Simulation summary

YTiAu6 [Pmm2, #25]; r²SCAN; a-axis lattice constant: 4.817 angstrom; lattice parameter b: 6.151 angstrom; lattice constant c: 4.952 angstrom; theoretical density: 14.92 g/cc; nearest-neighbor distance averaged over all atoms: 2.835 angstrom
Ni3Co4Al [P4/mmm, #123], on the lattice of Ti3Co4Al; SCAN; electronic density of states near the Fermi level (within about 0.2 eV): 0.794 states/eV per atom; spin polarization near E_F: -58.49 %; maximum spin magnetic moment on a single atom: 1.887 Bohr magnetons
ScZr5 [Cm, #8]; PBEsol; volume per atom: 22.5 Å³ per atom
rosiaite-type PbSb2O6, +0.75% uniaxial strain along [1-100]; LDA; directional harmonic mean hole mass ⟨1/m_h*⟩⁻¹: 0.723 m₀; total energy per atom referenced to zero strain: 0.359 meV per atom; stress along the uniaxial loading direction (positive for tension): 1.074 GPa
Cr3Mo3Si2 [R-3, #148], at 5 GPa; BLYP; volume per atom: 13.4 Å³ per atom
AlB2-type NbB2 [P6/mmm], +2.4% biaxial strain in the (10-10) plane; PBEsol+DMFT; computed band gap E_g: 0.00 eV; vs experiment: unstrained NbB2 (AlB2 type, P6/mmm): band gap = 0 eV (a metal, no gap)
LaCdPb [P63mc]; LAK; electronic density of states near the Fermi level (within about 0.2 eV): 0.591 states/eV per atom
Mn2Ru3Zn [P-3m1, #164]; BEEF-vdW; electronic density of states near the Fermi level (within about 0.4 eV): 0.866 states/eV per atom; spin polarization near E_F: 39.68 %; maximum spin magnetic moment on a single atom: 2.896 Bohr magnetons
rock salt InN; LDA; electronic density of states near the Fermi level (within about 0.2 eV): 0.029 states/eV per atom; G_Hill: 109.7 GPa; modulus of elasticity (Hill average): 275.9 GPa; stiffness matrix element C11: 306.3 GPa; stiffness matrix element C12: 130.8 GPa; stiffness matrix element C44: 127.4 GPa
LiAlS2 [I-42d, #122]; HSE06; computed band gap E_g: 4.60 eV
ordered Al0.5In0.5N [P3m1, #156]; r²SCAN; directional harmonic mean hole mass ⟨1/m_h*⟩⁻¹: 0.493 m₀; G_Hill: 81.83 GPa; modulus of elasticity (Hill average): 211.3 GPa; stiffness matrix element C11: 278.2 GPa; stiffness matrix element C12: 111.5 GPa
Sn2SeTe, sheet; r²SCAN (remark: doubtful); average electron effective mass: 0.18 m₀
Ti5Ta [P-62m, #189], -2.4% uniaxial strain along [0001]; PBEsol+SOC; volume per atom: 16.8 Å³ per atom
MoCoIrGe [F-43m, #216]; PET-OMat-S (machine-learned potential); incompressibility: 239 GPa
HfSnS2Te2 [Imma, #74], +2.4% biaxial strain in the (001) plane; r²SCAN; volume per atom: 28.7 Å³ per atom
C2H9N4O4Bi [Cc, #9]; HSE06+D3; computed minimum direct band gap: 4.884 eV; directional harmonic mean hole mass ⟨1/m_h*⟩⁻¹: 2.589 m₀
Na2MnSnTe4 [P-4, #81]; r²SCAN (remark: doubtful: it relaxed to a cell whose proportions differ from the given one's by over 8%); strong optical absorption onset E_onset at 10 μm⁻¹: 1.812 eV; reflectivity R(λ = 589 nm): 24.10 %; real part of the complex refractive index at 589 nm: 2.804; imaginary part of the refractive index at 589 nm: 0.554; real part of the complex refractive index at 193 nm: 1.632; imaginary part of the refractive index at 193 nm: 1.906
HfW3O8 [C222, #21]; WC (remark: doubtful: it includes the strain energy of another functional's geometry); formation energy per atom: -2.24 eV/atom
Ge-III, -1.5% biaxial strain in the (100) plane; r²SCAN; median ħω of optical transitions: 2.613 eV; total energy per atom referenced to zero strain: 5.236 meV per atom; mean biaxial stress (tension positive): -2.447 GPa
ordered WS1.5Te0.5, nanosheet; HSE06; computed band gap E_g: 2.14 eV
ordered Cd0.8Zn0.2S [I-4m2, #119]; BEEF-vdW; wavenumber of the lowest-lying optical phonon at the Brillouin zone centre (negative if imaginary): 39.79 cm⁻¹; strong optical absorption onset E_onset at 10 μm⁻¹: 2.678 eV; reflectivity R(λ = 589 nm): 20.59 %; real part of the complex refractive index at 589 nm: 2.631; real part of the complex refractive index at 193 nm: 1.964; imaginary part of the refractive index at 193 nm: 1.590
BaSn2O3 [C2/c, #15], at 1 GPa; mBEEF; computed minimum direct band gap: 1.871 eV
Mn2CoNi [Cmmm]; RPA@PBEsol (remark: doubtful: it includes the strain energy of another functional's geometry); formation energy per atom: 0.10 eV/atom
ordered ScCo2Sn0.5Ge0.5 [P4/nmm, #129]; PBEsol; stiffness matrix element C13: 117.9 GPa; stiffness matrix element C33: 270.6 GPa; stiffness matrix element C44: 91.33 GPa; maximum spin magnetic moment on a single atom: 0.703 Bohr magnetons; VRH Poisson's ratio: 0.288; isotropic aggregate V_P: 5.875 km/s